Calculated properties

1. ordered HgSe0.5S0.5 in No. 115: GGA-PBEsol E_mix (ref. HgS and HgSe, both F-43m) 4.831 meV atom⁻¹